{"formula": "hexagonal NbMo2CN2", "sg": "P-6m2", "xc": "PBE", "density of states within about 0.4 eV of the Fermi energy [states/eV per atom]": 0.269}
{"formula": "tetragonal CoRu", "sg": "P4/mmm", "case": "Cu(Ru) center, 1 in 16", "xc": "r2SCAN", "density of states within about 0.4 eV of the Fermi energy [states/eV per atom]": 1.185, "spin polarization near the Fermi level [%]": -19.97, "largest atomic spin magnetic moment [μB]": 1.528}
{"formula": "monoclinic B9GeAl2Sb12", "sg": "Cm", "case": "close pair", "xc": "PBE+D3(BJ)", "remark": "doubtful: the cells may differ in a second way, such as a distortion that only some of them made, so their differences needn't come from the stated change", "density of states within about 0.4 eV of the Fermi energy [states/eV per atom]": 0.162}
{"formula": "monoclinic Ta3Nb2C5", "sg": "C2/m", "xc": "r2SCAN", "density of states within about 0.4 eV of the Fermi energy [states/eV per atom]": 0.327}
{"formula": "monoclinic W2Mo2GeSi7", "sg": "Pm", "case": "neutral Ge(Mo) center (site 2 of 2), 24-atom cell", "xc": "PBE", "density of states within about 0.4 eV of the Fermi energy [states/eV per atom]": 0.298}
{"formula": "tetragonal Ta3W2Cr3N4", "sg": "P4mm", "case": "C(N) center (next to 5 Ta and 1 W), 25% C", "xc": "revPBE", "density of states within about 0.4 eV of the Fermi energy [states/eV per atom]": 0.399}
{"formula": "hexagonal MoTaS4", "sg": "P-6m2", "case": "neutral H(i) center, 24-atom cell", "xc": "LDA", "density of states within about 0.4 eV of the Fermi energy [states/eV per atom]": 0.222}
{"formula": "monoclinic Ta2NbCo8Al", "sg": "C2/m", "xc": "PBEsol", "density of states within about 0.4 eV of the Fermi energy [states/eV per atom]": 0.693, "mixing enthalpy with respect to C2/m Ta3Co8Al and C2/m Nb3Co8Al [meV per atom]": 0.653}
{"formula": "hexagonal HfReS2Se2", "sg": "P-6m2", "case": "P(Se) center, under +2.4% of biaxial strain in the (0001) plane (on the ordered crystal's own axes), 1 in 8", "xc": "PBE", "density of states within about 0.4 eV of the Fermi energy [states/eV per atom]": 0.430}
{"formula": "trigonal TaWSSe3", "sg": "P3m1", "case": "neutral V(Se) center (site 1 of 3), 24-atom cell", "xc": "LDA", "remark": "doubtful", "density of states within about 0.4 eV of the Fermi energy [states/eV per atom]": 0.330}
{"formula": "TaNbVN3", "sg": "P3m1", "case": "S substituting for N (next to 3 Ta and 3 V), 1 in 12", "xc": "LDA", "density of states within about 0.4 eV of the Fermi energy [states/eV per atom]": 0.182}
{"formula": "rhombohedral MoCoAl10", "sg": "R-3", "xc": "LDA", "density of states within about 0.4 eV of the Fermi energy [states/eV per atom]": 0.491}
{"formula": "C40 NbSi2", "sg": "P6422", "xc": "r2SCAN", "density of states within about 0.4 eV of the Fermi energy [states/eV per atom]": 0.304}
{"formula": "D023 ZrAl3", "sg": "I4/mmm", "case": "Ta(Zr) center, 25% Ta", "xc": "PBEsol", "density of states within about 0.4 eV of the Fermi energy [states/eV per atom]": 0.282}
{"formula": "Ge2SSe3", "case": "free-standing 2D crystal", "xc": "PBEsol", "density of states within about 0.4 eV of the Fermi energy [states/eV per atom]": 0.264}
{"formula": "trigonal HfTe2", "sg": "P-3m1", "case": "Ti(Hf) center, 1 in 9", "xc": "PBE", "density of states within about 0.4 eV of the Fermi energy [states/eV per atom]": 0.300}